{"formula": "Ag2In5", "sg": "#139", "case": "Ge-for-In substitution (site 2 of 3), substitution level 1/25", "xc": "DFT (r2SCAN)", "mean distance between the dopant and its 13 nearest neighbours [Å]": 3.191, "change in cell volume per atom [%]": -0.663}
{"formula": "PtNi3GeSi3", "sg": "R3", "case": "Sb substituting for Ge, 1 in 4", "xc": "DFT (r2SCAN)", "mean distance between the dopant and its 13 nearest neighbours [Å]": 2.996, "change in cell volume per atom [%]": 6.332}